DFT results

Cu (Fm-3m), Si-C pair (Si on Cu's site and interstitial C), 108-site supercell, 3.29 Å apart, sharing 3 host neighbours, C beside 6 Cu by PBEsol on rescaled r²SCAN geometries (remark: not checked against measurements) -> binding energy (positive for attraction) -0.121 eV